According to PBEsol on r²SCAN geometries, Sn_Ta in a-TaN (mean of the per-site values) (remark: not checked against measurements; a learned potential made the glass; some hops don't start from their lowest state; only 2 sites gave a value; sites were chosen for an easy hop of the host's atom) has an energy barrier for hopping into an adjacent Ta vacancy of 1.39 eV.
According to r²SCAN, Al_Ta in a-Ru50Ta50 (mean of the per-site values) (remark: not checked against measurements; a learned potential made the glass; only 2 sites gave a value; sites were chosen for an easy hop of the host's atom) has an energy barrier for hopping into an adjacent Ta vacancy of 0.47 eV.
According to r²SCAN, Mo on Ta's site in amorphous Ta50N32O18 (mean over sites) (remark: not checked against measurements; a learned potential made the glass; the electronic state varies in some hops; sites were chosen for an easy hop of the host's atom) has an energy barrier for hopping into an adjacent Ta vacancy of 1.57 eV.
At the PBEsol on r²SCAN geometries level, Au_Ta in a-TaC (mean of the per-site values) (remark: not checked against measurements; a learned potential made the glass; some hops end in hardly any well; other atoms move most in some hops; some hops don't start from their lowest state; sites were chosen for an easy hop of the host's atom) shows an energy barrier for hopping into an adjacent Ta vacancy of 0.34 eV.
According to PBEsol on r²SCAN geometries, Si_Ta in a-Ta50N32O18 (mean of the per-site values) (remark: not checked against measurements; a learned potential made the glass; some hops don't start from their lowest state; sites were chosen for an easy hop of the host's atom) has an energy barrier for hopping into an adjacent Ta vacancy of 1.31 eV.
At the r²SCAN level, Au on Ta's site in amorphous Ta50Si20N30 (mean over sites) (remark: not checked against measurements; a learned potential made the glass; only 1 site gave a value; sites were chosen for an easy hop of the host's atom) shows an energy barrier for hopping into an adjacent Ta vacancy of 1.00 eV and an activation energy of the vacancy hop relative to that of Ta itself (difference in barriers minus vacancy binding) of -1.44 eV.
At the PBEsol on r²SCAN geometries level, Au_Ta in a-Ta50N32O18 (mean of the per-site values) (remark: not checked against measurements; a learned potential made the glass; only 2 sites gave a value; sites were chosen for an easy hop of the host's atom) shows an energy barrier for hopping into an adjacent Ta vacancy of 2.24 eV.
According to RPBE on r²SCAN geometries, Ge_Ta in a-Ru50Ta50 (mean of the per-site values) (remark: not checked against measurements; a learned potential made the glass; only 2 sites gave a value; sites were chosen for an easy hop of the host's atom) has an energy barrier for hopping into an adjacent Ta vacancy of 0.44 eV.
According to RPBE on r²SCAN geometries, W_Ta in a-Ta36Si14N50 (mean of the per-site values) (remark: not checked against measurements; a learned potential made the glass; only 1 site gave a value; sites were chosen for an easy hop of the host's atom) has an energy barrier for hopping into an adjacent Ta vacancy of 1.60 eV.
At the RPBE on r²SCAN geometries level, B_Ta in a-Ta4N5 (mean of the per-site values) (remark: not checked against measurements; a learned potential made the glass; some hops don't start from their lowest state; sites were chosen for an easy hop of the host's atom) shows an energy barrier for hopping into an adjacent Ta vacancy of 0.84 eV.
At the r²SCAN level, In_Ta in a-TaN (mean of the per-site values) (remark: not checked against measurements; a learned potential made the glass; other atoms move most in some hops; only 1 site gave a value; sites were chosen for an easy hop of the host's atom) shows an energy barrier for hopping into an adjacent Ta vacancy of 0.96 eV.
According to RPBE on r²SCAN geometries, Cu_Ta in a-Ru37Ta37N26 (mean of the per-site values) (remark: not checked against measurements; a learned potential made the glass; some hops don't start from their lowest state; only 2 sites gave a value; sites were chosen for an easy hop of the host's atom) has an energy barrier for hopping into an adjacent Ta vacancy of 0.30 eV.
According to PBEsol on r²SCAN geometries, Au on Ta's site in amorphous Ta50C25N25 (mean over sites) (remark: not checked against measurements; a learned potential made the glass; some hops don't start from their lowest state; only 2 sites gave a value; sites were chosen for an easy hop of the host's atom) has an energy barrier for hopping into an adjacent Ta vacancy of 0.05 eV.
At the RPBE on r²SCAN geometries level, Ge on Ta's site in amorphous Ta2N (mean over sites) (remark: not checked against measurements; a learned potential made the glass; only 1 site gave a value; sites were chosen for an easy hop of the host's atom) shows an energy barrier for hopping into an adjacent Ta vacancy of 0.08 eV.
According to r²SCAN, Ir_Ta in a-TaN (mean of the per-site values) (remark: not checked against measurements; a learned potential made the glass; some hops don't start from their lowest state; sites were chosen for an easy hop of the host's atom) has an energy barrier for hopping into an adjacent Ta vacancy of 0.58 eV.
According to PBEsol on r²SCAN geometries, Cu on Ta's site in amorphous Ta36Si14N50 (mean over sites) (remark: not checked against measurements; a learned potential made the glass; some hops don't start from their lowest state; the glass settled further at some sites; only 1 site gave a value; sites were chosen for an easy hop of the host's atom) has an energy barrier for hopping into an adjacent Ta vacancy of 0.05 eV.